nitrogen incorporated in place of oxygen in a low-density amorphous InGaZnO4 network (mass density 4.75 g/cm³), where the host O had one 1.84 Å bond to Ga and two bonds to In of 2.04 and 2.11 Å
functional: HISS
remark: a learned potential made the glass; not checked against measurements, and a related check on crystals missed; one site in one model
(+/-) level's depth below the conduction band minimum: 1.57 eV
(+/-) level relative to the valence band maximum: 1.80 eV

interstitial oxygen in amorphous indium gallium oxide (In:Ga = 1:2), where the defect of charge 0 is a peroxide species, first O coordinated to Ga at 1.95 Å and In at 2.18 Å, second to In at 2.14 and 2.15 Å
functional: HSE06 (relaxed in HSE06)
remark: a learned potential made the glass; not checked against measurements, and a related check on crystals missed; one site in one model; includes a lasting rearrangement of the glass
(0/-) level's depth below the conduction band minimum: 0.32 eV
(0/-) level relative to the valence band maximum: 2.77 eV

self-trapped holes (a peroxide at charge +2) in amorphous In-Ga oxide (In:Ga = 3:1), mean over sites at the top of the valence band
functional: HISS
remark: a learned potential made the glass; not checked against measurements, and a related check on crystals missed
(2+/0) level's depth below the conduction band minimum: 1.59 eV
(2+/0) level relative to the valence band maximum: 1.62 eV

amorphous In-Zn-O (In:Zn = 1:5) containing one interstitial O2 molecule, at a site beside a void where it rests at charge 0 as a triplet O2 molecule, with O bonded to In at 2.62 Å, and O bonded to Zn at 2.44 Å
functional: HISS
remark: a learned potential made the glass; not checked against measurements, and a related check on crystals missed; one site in one model; includes a lasting rearrangement of the glass
(0/2-) level's depth below the conduction band minimum: 1.52 eV
(0/-) level's depth below the conduction band minimum: 2.06 eV
(-/2-) level's depth below the conduction band minimum: 0.98 eV